## P diffusion along the (21-31) twin boundary in hcp Ru
DFT-PBEsol results
remark: the same calculation in r2SCAN missed its lab check
phosphorus interstitial or interstitialcy migration barrier in the [-12-1-3] direction: 1.59 eV
migration barrier of the P interstitial or interstitialcy (in the plane, perpendicular to [-12-1-3]): 2.29 eV